[Co(C3H4N2)2(H2O)4]3+ cation in aqueous media, octahedral, singlet, ligand bound by 2 ring N, protonated at ring N ×2; ligand, in any protonation state: pyrazole by B3LYP-D4/C-PCM with no outer waters → shortest bond length from Co to the ligand's ring N 1.904 Å, longest bond length from Co to the ligand's ring N 1.909 Å, shortest Co–O_w bond distance 1.918 Å, d_max(Co–OH2) 1.950 Å